Calculated properties

According to rMS-RPBEl, S-site P in orthorhombic AgCuS (Cmcm) (1 in every 8 substituted) has a computed energy separation between the highest filled and lowest empty states of 0.000 eV.
According to PET-OMat-S (machine-learned potential), tetragonal Ru₂Ni₂Cu (I4/mmm) has a formation enthalpy of 0.09 eV atom⁻¹.
At the r²SCAN+D3(BJ) level, hexagonal BaLaPt₈B₂ (P6/mmm) shows an electronic DOS in a window of about ±0.4 eV centered on the Fermi energy of 0.379 states/eV per atom.
According to SOGGA11, TlHgInCl6 (P312) (remark: doubtful: it relaxed to a cell whose proportions differ from the given one's by over 8%) has a hole eff. mass (directional harmonic avg.) of 3.494 m_e.
According to MS-B86bl, a neutral Si monovacancy (next to 2 Mo, 6 Si, 2 Ta and 2 Ti) in orthorhombic TiMo₂TaSi₄ (Pmm2) (32 atoms per supercell) has an electronic DOS in a window of about ±0.4 eV centered on the Fermi energy of 0.516 states/eV per atom.
At the MACE-MPA-0 (machine-learned potential) level, orthorhombic ordered Ba₀.₅Ca₀.₅Al₂Se₂Te₂ (C222) shows a volume per atom of 32.0 Å³ per atom.
At the PET-OMAD-S (machine-learned potential) level, the (10-10) surface of AlTiSiN (P63mc) (7.4 Å film) (remark: doubtful: the cells may differ in a second way, such as a distortion that only some of them made, so their differences needn't come from the stated change) shows a surface formation energy of 1.46 J/m2.
At the PET-OMat-S (machine-learned potential) level, a neutral Mg monovacancy in tetragonal ordered Mg₀.₅Hg₀.₅S (I-42d) (40-atom host supercell, chemical potentials taken from the elemental phases) shows an E_f of 5.23 eV.